•Si≡(Ge,O,Si) dangling bond near the interface of the HfO<sub>2</sub>/SiO<sub>2</sub>/Si<sub>0.75</sub>Ge<sub>0.25</sub>(001) stack with the Si<sub>0.75</sub>Ge<sub>0.25</sub> strained to Si, 0.6 Å into the Si0.75Ge0.25 from interface 1, the upper (001) face of Si0.75Ge0.25 against SiO2, total charge 0, reaction: Si-H + NH3 → Si-NH2 + H2 | HISS (remark: one path at one site in one model; an end point may not be fully relaxed; more than one step, with one saddle converged; not checked against measurements) | transition state (TS) energy with the non-interacting neutral passivated defect and NH<sub>3</sub> gas molecule as the reference: 2.17 eV